Simulation summary

| Formula | Space group | Method | Remark | Bulk modulus [GPa] |
|---|---|---|---|---|
| cubic ordered HgTe0.25Se0.75 | P-43m, cubic | Stillinger-Weber (force field) | - | 49 |
| tetragonal VMo2 | I4/mmm, tetragonal | PET-OMAD-S (machine-learned potential) | - | 232 |
| WRuN | P2/m | DFT-PBEsol | - | 348 |
| In3GaAsSb3 | R3m | DFT-PBEsol | - | 47 |
| tetragonal HfV3P2 | I4mm, tetragonal | hybrid DFT (HSE06) | - | 203 |
| Hf2H4Se3S | Cm | SevenNet-0+D3(BJ) (machine-learned potential) | doubtful: it relaxed to a cell whose proportions differ from the given one's by over 8% | 29 |
| AgPdAu6 | I4/mmm | PET-MAD-S 1.6 (machine-learned potential) | - | 116 |
| cubic LiTiPtIn | F-43m, cubic | DFT-PBEsol | - | 136 |